Task: estimate the ωB97M-V//ωB97X-D3(BJ) result for the gas-phase dissociation isoprene⁺ → CH2CHC(CH2)2 + H⁺ (parent molecule: 2-methyl-1,3-butadiene) (remark: not checked against measurements).
Answer: dissociation energy at 0 K 8.72 eV

Task: estimate the ωB97M-V//ωB97X-D3(BJ) result for the gas-phase dissociation Mo(PhEt)(CO)⁺ → Mo(CO)⁺ + PhEt (PhEt: ethylbenzene) (remark: not checked against measurements).
Answer: dissociation energy at 0 K 2.80 eV